Simulation summary

We ran PBEsol on HSE06 geometries on a vacant zinc site in monoclinic indium gallium zinc oxide (No. 10) (Ga and Zn ordered in rows, charge +1, spin 1/2, about C1 symmetry, nucleus: O with 1 O at 1.32 Å, 1 Ga at 2.03 Å and 1 Zn at 2.18 Å, 1.32 Å from the atom with the most spin) (remark: the state is in doubt) and found that its isotropic ¹⁷O hyperfine coupling a is -20.6 MHz, its axial ¹⁷O hyperfine coupling b (A∥ = a + 2b) is -55.1 MHz, its quadrupole coupling eQVzz/h of ¹⁷O is -12.7 MHz and its net spin on the atom (in its Voronoi cell) is 0.322 electrons. We ran HSE06+D3(BJ)//r2SCAN+rVV10 on 2-atom Mo cluster on α-SiO2(101) (cristobalite) with a surface F density of 4.9 nm⁻² (lowest form found, unreacted with the surface) (remark: the same calculation in r2SCAN+rVV10 missed its lab check; rests on an intact structure that is metastable against reacting with the surface) and found that its binding energy per atom against isolated adatoms (positive if bound) is 1.14 eV and its energy to detach one atom as an isolated adatom is 2.28 eV.